DFT results

With optPBE-vdW, we obtain for C12H16Cl2AgN4O2 (space group No. 2) (remark: doubtful: a missing or small moment may come from starting with too little spin, or none) a DOS near E_F (about ±0.4 eV) of 0.073 states/eV per atom.
Calculations on Co12Ag3Pd (space group No. 187) (constrained to the Co12Cu3Pd lattice) with DFT-r2SCAN yield a DOS near E_F (about ±0.4 eV) of 0.723 states/eV per atom, a DOS spin polarization near E_F of -67.50 % and a maximum spin magnetic moment on a single atom of 1.870 Bohr magnetons.